First-principles data

When holes in tetragonal TlInSe2 (I4/mcm) is calculated with HSE06 with spin–orbit coupling, the Seebeck coefficient at 300 K (doping 1e+18 per cm³) is 413 μV/K, the Seebeck coefficient at 300 K (doping 1e+19 per cm³) is 221 μV/K and the Seebeck coefficient at 300 K (doping 1e+20 per cm³) is 70 μV/K.